Calculated properties

Ti2Si3C5 (space group R3m), +1.6% uniaxial strain along [1-100], other dimensions held by DFT-PBEsol (remark: doubtful) -> electron effective mass m* 0.71 m_0
PdPtSi₂ (space group #11) by DFT-PBE -> DOS near EF (about ±0.2 eV) 0.250 states/eV per atom
SnNiAg (space group #139) by DFT-PBEsol -> heat of formation -0.05 eV per atom
PbAgLaSb (space group #129), +1.5% equibiaxial strain in (110) by PET-OMAD-S (machine-learned potential) -> E(ε) − E(0) 3.497 meV per atom, average in-plane normal stress (+ tensile, − compressive) 1.418 GPa